First-principles data

In substituting for Sn (site 1 of 4) in Sn2Si3 [Cm] (1 in 12) was studied in vdW-DF3-opt2 (remark: doubtful: it includes the strain energy of another functional's geometry), where its substitution energy E_sub equals 0.27 eV. Within HSE06 hybrid DFT, MgAu4CuAl2(10-10) [R-3m, #166] (t_film = 5.1 Å) (remark: doubtful: the cells may differ in a second way, such as a distortion that only some of them made, so their differences needn't come from the stated change) is found to have a vacuum work function of 4.44 eV. Within HSE06 hybrid DFT, Ti3RhPt2(101) [P4/mmm, #123] (t_film = 10.9 Å) is found to have a vacuum work function of 4.32 eV. Bi3AsSe2 [C2/c, #15] was studied in r2SCAN meta-GGA, where its lattice parameter along the a axis equals 7.045 angstrom, its b-axis lattice constant equals 13.93 angstrom, its c-axis length equals 7.427 angstrom, its crystallographic density D_x equals 8.557 g/cm³, its mean NN distance equals 2.983 angstrom and its lattice parameter β (conventional cell) equals 113.7 degrees. Within HSE06 hybrid DFT, a Cd(Sn) center in La2Ga2Sn [P4/mbm, #127] (substituted fraction x = 1/6) is found to have a substitution energy E_sub of 0.61 eV. Te substituting for S (site 1 of 3) in a sheet of Pt2S3Se (8.33% Te) was studied in HSEsol, where its calculated maximum gap around the Fermi energy equals 2.247 eV and its calculated energy separation between the highest filled and lowest empty states equals 2.247 eV. VPtSe4 [C2/m] was studied in BEEF-vdW (remark: doubtful: it includes the strain energy of another functional's geometry), where its formation energy per atom equals -0.44 eV per atom. V substituting for In (site 2 of 2) in InSb-IV [Cmcm] (1 in 12) was studied in DFT-LDA, where its D(E) averaged from about 0.4 eV below to about 0.4 eV above E_F equals 0.451 states/eV per atom, its near-E_F spin polarization equals 19.80 %, its total spin magnetic moment of the cell equals 2.526 μB and its max. atomic spin moment m_s equals 2.458 μB. Within DFT-LDA, a sheet of HfZr2S6 [P-31m] (1 layer) (remark: doubtful: it includes the strain energy of another functional's geometry) is found to have a formation energy per atom of -1.65 eV per atom. A Li(Zn) center in ordered Zr0.5Ti0.5Zn2 [F-43m, #216] (substituted fraction x = 1/16) was studied in r2SCAN meta-GGA, where its substitution energy E_sub equals 0.63 eV. The (100) surface of YCoSb2 [P4/nmm] (8.5 Å film) was studied in DFT-LDA, where its magnetization M equals 0.08 μB/atom. Within r2SCAN+rVV10, a 2D slab of Ni2PTe2 [P63/mmc, #194] (1L) is found to have a formation energy per atom of -0.22 eV per atom. A 2D slab of Mg2SeI2 [R-3m, #166] (number of layers: 2) was studied in HSE12, where its calculated E_g equals 3.81 eV. Within r2SCAN+rVV10, ZrMoS4 [P-3m1] is found to have a lattice parameter along the a axis of 3.365 angstrom and a c-axis length of 24.76 angstrom. Within r2SCAN+SOC, Ca3Sn(0001) [P63/mmc, #194] (t_film = 11.1 Å) is found to have a vacuum work function of 3.09 eV. A Se(Sb) center (site 3 of 4) in InAl5As2Sb4 [P3m1, #156] (substituted fraction x = 1/12) was studied in r2SCAN+SOC (remark: doubtful: it includes the strain energy of another functional's geometry), where its substitution energy E_sub equals -0.08 eV. A neutral Mg(Ga) center in MgPdGa [I4mm, #107] (supercell size: 27 atoms) was studied in SCAN+rVV10, where its D(E) averaged from about 0.4 eV below to about 0.4 eV above E_F equals 0.292 states/eV per atom. Within r2SCAN meta-GGA, Au3Sn2Sb(010) [C2/c, #15] (t_film = 8.5 Å) is found to have a mean NN distance of 2.687 angstrom, a z_max − z_min of the slab's atomic positions of 6.556 angstrom and a shortest interatomic distance of 2.624 angstrom. Within SOGGA, a Pb(Al) center (next to 3 Ag, 6 Al and 3 Cu) in Ag2CuAl4 [R3m, #160] (substituted fraction x = 1/16) (remark: doubtful: it includes the strain energy of another functional's geometry) is found to have a substitution energy E_sub of 1.24 eV. CaAs2 [Pnma] was studied in PET-OMAD-S (machine-learned potential), where its formation energy per atom equals -0.77 eV per atom. Within HSE06 hybrid DFT, a neutral V(Au) center (next to 2 Au, 4 Mg and 6 Pd) in Mg2Pd5Au5 [C2/m, #12] (36-atom supercell, referenced to the pure elements) (remark: doubtful: it includes the strain energy of another functional's geometry) is found to have a defect formation enthalpy ΔH_f of 1.39 eV. A Zn(Ga) center in La5Ru2Ga [Fmmm, #69] (substituted fraction x = 1/4) was studied in rev-vdW-DF2 (remark: doubtful: it includes the strain energy of another functional's geometry), where its substitution energy E_sub equals 0.58 eV. Within HISS, MgZn5Se4Te2(10-10) [P31m, #157] (t_film = 12.4 Å) is found to have a calculated smallest valence-to-conduction band gap at the same k-point of 3.213 eV. ordered Si0.5Ge0.5 [P-6m2, #187] was studied in HSE06 hybrid DFT, where its calculated maximum gap around the Fermi energy equals 0.890 eV and its calculated energy separation between the highest filled and lowest empty states equals 0.890 eV. When Si0.5Ge0.5 (alloy, amorphous) is measured, the optical gap is 1.45 eV (film, hydrogenated a-Si,Ge:H, about 50 at.% Ge, glow discharge, Tauc plot).